DFT results

| Compound | Case | Method | Remark | ⁶⁷Zn C_Q [MHz] |
|---|---|---|---|---|
| amorphous indium zinc oxide with an atomic In:Zn ratio of 1:5 | Zn atom (bonded to 4 O at 1.92 to 2.44 Å), quenched, defect-free, sample ID 3 | HSE06 on r2SCAN geometries | such values missed their lab check; a learned potential made the glass | 42.8 |